Formula; Symmetry; System; Theory; Remark; Effective mass of electrons [m0]
AlO₃Y; P3m1; -; PBE+D3(BJ); -; 0.38
AlB₃N₄; Imm2; at 1.5 GPa; r2SCAN+D3(BJ); -; 0.50
Ga₅InN₆; P3m1; ε_biax = +1% in the (0001) plane, all other strains zero; r2SCAN+rVV10; -; 0.15
SbTaN2O; Fmmm; -; DFT (PBEsol); doubtful: the gap is so narrow that the bands may be inverted; 0.20
CdSnSi2O7; C2; +0.75% biaxial strain in the (001) plane; DFT (PBEsol); -; 0.35
high-temperature clinoenstatite (MgO₃Si); -; uniaxial strain ε = +2% along [010]; DFT (PBEsol); -; 0.43
ordered CdSe₀.₅Te₀.₅; Cm; +2% (001) biaxial strain; DFT (PBEsol); -; 0.04
WMoS2Se2; Pm; -1.5% biaxial strain in the (001) plane; rev-vdW-DF2; doubtful; 0.52
AsB₃O₆; C2; ε = +3% along [001], all other strain components zero; DFT-LDA; -; 1.30
HfS₂; -; two-dimensional crystal, in-plane strain: +0.75%, biaxial; DFT (PBEsol); -; 0.42
ordered GeS₀.₅Se₀.₅; P2₁/m; uniaxial strain ε = -2.4% along [100]; DFT (PBE); -; 0.24
O₅Ta₂; Cmmm; +4.5% (001) biaxial strain; RPBE; doubtful; 0.42
O₆PbSnTi₂; P4/mmm; -; DFT (PBEsol); doubtful; 0.64
CdZnSe2; P-3m1; -; LDA (VWN); -; 0.10
ordered Ga₁.₅Al₀.₅O₃; Cm; -0.5% (100) biaxial strain; RPBE; -; 0.27
elpasolite (AlF₆K₂Na); -; -2% (111) biaxial strain; DFT (PBE); -; 0.54